formula & case & functional & remark & result \\
\hline
clean TiN(100) & reaction Ru(chd)(CO)3 → Ru(chd)(CO)2* + CO* (Ru(chd)(CO)3 = tricarbonyl(1,3-cyclohexadiene)ruthenium) at a full inhibitor layer of acetic acid (bound by AcOH → C2H3O2* + ½ H2; 5.6 per nm²), less one molecule per cell,, 1.78 nm² periodic slab, gas held at 10 Pa & transition-state theory on rev-vdW-DF2//r2SCAN+rVV10 & not checked against measurements; from a constrained structure, not a true saddle; its electronic state is in doubt; the product can fall back, so it assumes a further step that takes 1 s; with estimated vibrations & log10 of the site-normalized net reaction rate in s⁻¹ at 150 °C, with competing channels neglected -14.7; log10 of the site-normalized net reaction rate in s⁻¹ at 250 °C, with competing channels neglected -14.8; log10 of the site-normalized net reaction rate in s⁻¹ at 350 °C, with competing channels neglected -14.9 \\
bare W(110) slab & reaction SiH2(NEt2)2 → SiH(NEt2)2* + H* (SiH2(NEt2)2 = bis(diethylamino)silane) at a full inhibitor layer of aniline (bound by aniline → C6H6N* + ½ H2; 2.0 per nm²), 1.48 nm² periodic slab, gas held at 10 Pa & transition-state theory on optB88-vdW//r2SCAN+rVV10 & not checked against measurements; assumes that the H is carried off; from a constrained structure, not a true saddle; with estimated vibrations & log10 of the site-normalized net reaction rate in s⁻¹ at 150 °C, with competing channels neglected 4.3; log10 of the site-normalized net reaction rate in s⁻¹ at 250 °C, with competing channels neglected 4.2; log10 of the site-normalized net reaction rate in s⁻¹ at 350 °C, with competing channels neglected 4.2 \\
amorphous SiO2 with 4.1 OH per 100 Å² of surface & reaction [C2H3O2]* + HfI4 → I* + [C2H3O2]HfI3 at a full inhibitor layer of acetic acid (bound by AcOH + OH* → C2H3O2* + H2O; 3.4 per nm²), less one molecule per cell,, 1.45 nm² periodic slab, gas held at 10 Pa & transition-state theory on HSE06-D3(BJ)//r2SCAN+rVV10 & not checked against measurements; one patch of a glass that a learned potential made; the slab has a lower form; with estimated vibrations & log10 of the site-normalized net reaction rate in s⁻¹ at 150 °C, with competing channels neglected -7.9; log10 of the site-normalized net reaction rate in s⁻¹ at 250 °C, with competing channels neglected -3.9; log10 of the site-normalized net reaction rate in s⁻¹ at 350 °C, with competing channels neglected -2.3 \\
NH2/NH-terminated amorphous Si3N4 (4.3 NH2/nm², 4.3 NH/nm²) & reaction N-[C2H6ClSi]* + Hf(NMe2)4 → N-Hf(NMe2)3* + [C2H6ClSi]NMe2 (Hf(NMe2)4 = tetrakis(dimethylamido)hafnium) at a full inhibitor layer of dichlorodimethylsilane (bound by SiMe2Cl2 + H* → SiC2H6Cl* + HCl; 2.6 per nm²), less one molecule per cell,, 1.16 nm² periodic slab, gas held at 10 Pa & transition-state theory on optB88-vdW//r2SCAN+rVV10 & not checked against measurements; a higher saddle may lie on the way; an unconfirmed saddle; its edge-sharing tetrahedra may be unusually reactive; one patch of a glass that a learned potential made; the slab has a lower form; with estimated vibrations & log10 of the site-normalized net reaction rate in s⁻¹ at 150 °C, with competing channels neglected -29.7; log10 of the site-normalized net reaction rate in s⁻¹ at 250 °C, with competing channels neglected -25.2; log10 of the site-normalized net reaction rate in s⁻¹ at 350 °C, with competing channels neglected -22.2 \\
amorphous Al2O3 with 7.2 OH per 100 Å² of surface & reaction O-[C4H12NSi]* + MoCp2H2 → O-MoH(C5H5)2* + [C4H12NSi]H (MoCp2H2 = bis(cyclopentadienyl)dihydridomolybdenum) at a full inhibitor layer of bis(dimethylamino)dimethylsilane (bound by SiMe2(NMe2)2 + H* → SiC4H12N* + C2H7N; 1.8 per nm²), 1.11 nm² periodic slab, gas held at 10 Pa & transition-state theory on optB88-vdW//r2SCAN+rVV10 & not checked against measurements; from a constrained structure, not a true saddle; one patch of a glass that a learned potential made; the separated products may be too high; the slab has a lower form; the true top may be higher; with estimated vibrations & log10 of the site-normalized net reaction rate in s⁻¹ at 150 °C, with competing channels neglected -27.3; log10 of the site-normalized net reaction rate in s⁻¹ at 250 °C, with competing channels neglected -22.2; log10 of the site-normalized net reaction rate in s⁻¹ at 350 °C, with competing channels neglected -18.8 \\
bare Cu(111) slab & reaction RuO4 → RuO4* (between the inhibitors) at a full inhibitor layer of butanoic acid (bound by nPrCOOH → C4H7O2* + ½ H2; 6.1 per nm²), less one molecule per cell,, 1.48 nm² periodic slab, gas held at 10 Pa & transition-state theory on r2SCAN+rVV10 & not checked against measurements; from a constrained structure, not a true saddle; the adsorbed precursor is ionized, so this holds only at about one per cell; the inhibitors move aside, over an unknown barrier; the top may be a constrained point on the way into the layer; with estimated vibrations & log10 of the site-normalized net reaction rate in s⁻¹ at 150 °C, with competing channels neglected 4.3; log10 of the site-normalized net reaction rate in s⁻¹ at 250 °C, with competing channels neglected 4.3; log10 of the site-normalized net reaction rate in s⁻¹ at 350 °C, with competing channels neglected 4.2 \\
amorphous HfO2 with 6.7 OH per 100 Å² of surface & reaction O-H* + Hf(NMe2)4 → O-Hf(NMe2)3* + HNMe2 (Hf(NMe2)4 = tetrakis(dimethylamido)hafnium) at a full inhibitor layer of trichloro(propyl)silane (bound by Si(nPr)Cl3 + H* → SiC3H7Cl2* + HCl; 2.5 per nm²), less one molecule per cell,, 1.19 nm² periodic slab, gas held at 10 Pa & transition-state theory on rev-vdW-DF2//r2SCAN+rVV10 & not checked against measurements; a surface atom is drawn up, over an unknown barrier; from a constrained structure, not a true saddle; one patch of a glass that a learned potential made; the top may be a constrained point on the way into the layer; with estimated vibrations & log10 of the site-normalized net reaction rate in s⁻¹ at 150 °C, with competing channels neglected -9.7; log10 of the site-normalized net reaction rate in s⁻¹ at 250 °C, with competing channels neglected -8.9; log10 of the site-normalized net reaction rate in s⁻¹ at 350 °C, with competing channels neglected -8.3 \\
Cu2O(100) surface bearing 5.6 bridging OH groups per nm², representing the native oxide of copper & reaction Zr(NMe2)4 → Zr(NMe2)3* + NMe2* (with further changes of bonds; Zr(NMe2)4 = tetrakis(dimethylamido)zirconium), 1.43 nm² periodic slab, gas held at 10 Pa & transition-state theory on optB88-vdW//r2SCAN+rVV10 & r2SCAN+rVV10 missed its lab check on sticking probabilities; crowded by its periodic images; includes a rearrangement of the surface; other bonds change too; the product can fall back, so it assumes a further step that takes 1 s; the saddle may be that of another motion; with estimated vibrations & log10 of the site-normalized net reaction rate in s⁻¹ at 150 °C, with competing channels neglected 2.7; log10 of the site-normalized net reaction rate in s⁻¹ at 250 °C, with competing channels neglected -1.5; log10 of the site-normalized net reaction rate in s⁻¹ at 350 °C, with competing channels neglected -4.3; log10 of the site-normalized net reaction rate in s⁻¹ at 450 °C, with competing channels neglected -6.3 \\
bare Ru(0001) slab & reaction Ru(tmm)(CO)3 → C7H5O3Ru* + H* (by C-H scission; Ru(tmm)(CO)3 = tricarbonyl(trimethylenemethane)ruthenium) at a full inhibitor layer of 1-hexyne (bound by BuCCH → C6H9* + ½ H2; 6.3 per nm²), less one molecule per cell,, 1.57 nm² periodic slab, gas held at 10 Pa & transition-state theory on optB88-vdW//r2SCAN+rVV10 & not checked against measurements; assumes that the H is carried off; with estimated vibrations & log10 of the site-normalized net reaction rate in s⁻¹ at 150 °C, with competing channels neglected -27.6; log10 of the site-normalized net reaction rate in s⁻¹ at 250 °C, with competing channels neglected -22.6; log10 of the site-normalized net reaction rate in s⁻¹ at 350 °C, with competing channels neglected -19.1 \\
Si(100)-(2×1), with one H on each dimer atom & reaction HfCp(OMe)3 → Hf(C5H5)(OMe)2* + OMe* (opening one of the surface's Si-Si bonds; HfCp(OMe)3 = (cyclopentadienyl)trimethoxohafnium), 1.18 nm² cell, gas at 10 Pa & transition-state theory on HSE06-D3(BJ)//r2SCAN+rVV10 & r2SCAN+rVV10 missed its lab check on sticking probabilities; a lower path may exist; the product can fall back, so it assumes a further step that takes 1 s; with estimated vibrations & log10 of the site-normalized net reaction rate in s⁻¹ at 150 °C, with competing channels neglected -28.6; log10 of the site-normalized net reaction rate in s⁻¹ at 250 °C, with competing channels neglected -26.5; log10 of the site-normalized net reaction rate in s⁻¹ at 350 °C, with competing channels neglected -25.0; log10 of the site-normalized net reaction rate in s⁻¹ at 450 °C, with competing channels neglected -23.9 \\
bare Mo(110) slab & reaction [CHO2]* + Mo(CO)6 → [CHO2]Mo(CO)5* + CO at a full inhibitor layer of HCOOH (bound by HCOOH → CHO2* + ½ H2; 7.2 per nm²), less one molecule per cell,, 1.54 nm² periodic slab, gas held at 10 Pa & transition-state theory on rev-vdW-DF2//r2SCAN+rVV10 & not checked against measurements; with estimated vibrations & log10 of the site-normalized net reaction rate in s⁻¹ at 150 °C, with competing channels neglected -14.2; log10 of the site-normalized net reaction rate in s⁻¹ at 250 °C, with competing channels neglected -11.9; log10 of the site-normalized net reaction rate in s⁻¹ at 350 °C, with competing channels neglected -10.3 \\
hydroxylated m-ZrO2(-111) with 4.5 × 10¹⁴ bridging OH/cm² & reaction MoCl5 → MoCl4* + Cl* at a full inhibitor layer of (dimethylamino)trimethylsilane (bound by SiMe3(NMe2) + H* → SiC3H9* + C2H7N; 3.0 per nm²), 1.33 nm² periodic slab, gas held at 10 Pa & transition-state theory on HSE06-D3(BJ)//r2SCAN+rVV10 & not checked against measurements; from a constrained structure, not a true saddle; in the adsorbed product the ligand only bridges to the surface; the product can fall back, so it assumes a further step that takes 1 s; the top may be a constrained point on the way into the layer; with estimated vibrations & log10 of the site-normalized net reaction rate in s⁻¹ at 250 °C, with competing channels neglected -8.2; log10 of the site-normalized net reaction rate in s⁻¹ at 400 °C, with competing channels neglected -9.5; log10 of the site-normalized net reaction rate in s⁻¹ at 550 °C, with competing channels neglected -10.3 \\